DFT results

crystal, space group, system, theory, remark, result
orthorhombic ordered Mg0.5Zn0.5O(100) surface, Pna21, -, band alignment in G0W0 (on r2SCAN's bands), about 0.3 eV more on a face of like energy, ionization energy (G0W0) 7.71 eV; one-shot GW electron affinity at the most stable facet 2.94 eV
monoclinic CrSnO4F2(001) surface, C2/m, -, band alignment in G0W0 (on r2SCAN's bands), -, ionization energy (G0W0) 10.98 eV; one-shot GW electron affinity at the most stable facet 6.41 eV
Nb2Mo2O11, Imm2, (010) surface, band alignment in G0W0 (on r2SCAN's bands), -, ionization energy (G0W0) 9.55 eV; one-shot GW electron affinity at the most stable facet 5.87 eV
orthorhombic Cs3Li2GeAsP2(100) surface, Cmcm, -, band alignment in G0W0 (on r2SCAN's bands), -, ionization energy (G0W0) 3.73 eV; one-shot GW electron affinity at the most stable facet 1.73 eV
K6ZnAs2Te, R-3m, (0001) surface, band alignment in G0W0 (on r2SCAN's bands), -, ionization energy (G0W0) 3.62 eV; one-shot GW electron affinity at the most stable facet 1.39 eV
rhombohedral SmBr2F(0001) surface, R3m, -, band alignment in G0W0 (on r2SCAN's bands), 4f levels left out, ionization energy (G0W0) 9.27 eV; one-shot GW electron affinity at the most stable facet 2.91 eV
monoclinic BiSc2SbO8(010) surface, Cm, -, band alignment in G0W0 (on r2SCAN's bands), -, ionization energy (G0W0) 8.88 eV; one-shot GW electron affinity at the most stable facet 6.67 eV
monoclinic Cs2Ge2SiO7(010) surface, Cc, -, band alignment in G0W0 (on r2SCAN's bands), -, ionization energy (G0W0) 5.89 eV; G0W0 electron affinity -0.26 eV
monoclinic In5O5(OH)Cl4(001) surface, P21/m, -, band alignment in G0W0 (on r2SCAN's bands), -, ionization energy (G0W0) 9.09 eV; one-shot GW electron affinity at the most stable facet 5.36 eV